Simulation summary

At the PBEsol+U level, trigonal Cd2MgGeO4 [P3m1] shows a density of states N(E) averaged over approximately EF ± 0.2 eV of 0.113 states/eV per atom.
At the r2SCAN meta-GGA level, trigonal Bi2SbTe3 [P-3m1] shows a heat of formation of 0.0 eV atom⁻¹.
At the DFT-LDA level, Cu2ZnGeSe4 [I-4] (-3% biaxial strain in the (100) plane) shows a strain-induced change in total energy of 10.90 meV/atom and an avg. in-plane stress (+ = tension) of -2.858 GPa.
At the rev-vdW-DF2 level, trigonal MoW3Se4Te4 [P3m1] (-2% biaxial strain in the (0001) plane) shows a strain-induced change in total energy of 11.65 meV/atom and an avg. in-plane stress (+ = tension) of -4.007 GPa.